When a neutral Pt vacancy defect (VPt) (next to 1 Nb and 11 Pt) in NbPt<sub>7</sub> (C2/m) (32-atom cell, Pt-rich) is calculated with r2SCAN+SOC (remark: doubtful: it includes the strain energy of another functional's geometry), the formation energy E<sub>f</sub> is 1.6 eV.

When a neutral Na vacancy (6-fold site) in Na2CaP2O7 (P-1) (48-atom cell, from the pure elements) is calculated with PBEsol, the formation energy E<sub>f</sub> is 4.9 eV.

When a neutral Rb-on-Ag antisite (RbAg) in Rb<sub>2</sub>AgCrCl<sub>6</sub> (Fm-3m) (40-atom cell, from the pure elements) is calculated with BEEF-vdW (remark: doubtful: it includes the strain energy of another functional's geometry), the formation energy E<sub>f</sub> is -1.9 eV.

We ran r2SCAN+D4 on a neutral P vacancy defect (VP) (site 6 of 8) in ordered In<sub>0.25</sub>Ga<sub>0.625</sub>Al<sub>0.125</sub>P (P3m1) (48-atom cell, from the pure elements) (remark: doubtful: it includes the strain energy of another functional's geometry) and found that its formation energy E<sub>f</sub> is 3.7 eV.

We ran PBEsol on a neutral As vacancy defect (VAs) (next to 4 Ga) in ordered Ga<sub>2.5</sub>Al<sub>1.5</sub>N<sub>3</sub>As (P3m1) (48-atom cell, from the pure elements) and found that its formation energy E<sub>f</sub> is -2.4 eV.

We ran PET-OMat-S (machine-learned potential) on a neutral H interstitial in Pd6CuZn2 (Fmmm) (27-atom cell, from the pure elements) and found that its formation energy E<sub>f</sub> is -0.1 eV.

When a neutral Se-on-Mo antisite (site 2 of 2) in NbWMo2Se8 (Cm) (24-atom cell, from the pure elements) is calculated with HSE06 (remark: doubtful: it includes the strain energy of another functional's geometry), the formation energy E<sub>f</sub> is 5.5 eV.

When neutral C at an interstitial site (C<sub>i</sub>) in NiGe<sub>2</sub> (nickel digermanide) (Fm-3m) (24-atom cell, Ni-rich) is calculated with r2SCAN, the formation energy E<sub>f</sub> is 4.1 eV.

When a neutral Al vacancy defect (VAl) in ordered FeGa<sub>0.5</sub>Al<sub>0.5</sub> (P4/mmm) (32-atom cell, from the pure elements) is calculated with HSE06 (remark: doubtful: it includes the strain energy of another functional's geometry), the formation energy E<sub>f</sub> is 0.3 eV.

When a neutral Li-on-Na antisite (LiNa) in NaLi<sub>2</sub>InF<sub>6</sub> (R3) (40-atom cell, from the pure elements) is calculated with r2SCAN+D3(BJ), the formation energy E<sub>f</sub> is -0.1 eV.

When neutral C at an interstitial site (C<sub>i</sub>) in K<sub>3</sub>HfTa<sub>2</sub>O<sub>9</sub> (P-3m1) (45-atom cell, from the pure elements) is calculated with PET-OMAD-S (machine-learned potential), the formation energy E<sub>f</sub> is -0.1 eV.

When a neutral Ni vacancy defect (VNi) in Y<sub>2</sub>NiGe<sub>3</sub> (P6/mmm) (24-atom cell, from the pure elements) is calculated with r2SCAN, the formation energy E<sub>f</sub> is 0.9 eV.